| Crystal | Space group | Case | Functional | Result |
|---|---|---|---|---|
| WSeS | P-3m1 | Se on W's site | r2SCAN+rVV10 with HSE06 band edges | ZPL position for hole capture by a center of charge -1 0.72 eV; Franck–Condon relaxation energy on hole trapping by the -1 charge state 0.04 eV; PL peak position for radiative hole capture by the -1 charge state 0.68 eV; PL band width W(300 K) for hole capture by the -1 state 0.10 eV |
| monoclinic Cu$_2$CdSiSe$_3$S | No. 8 | H interstitial, optimal growth conditions for forming the defect | r2SCAN with HSE06 band edges | formation energy at the VBM for charge state +1 0.99 eV; formation energy at the VBM for charge state -1 2.88 eV |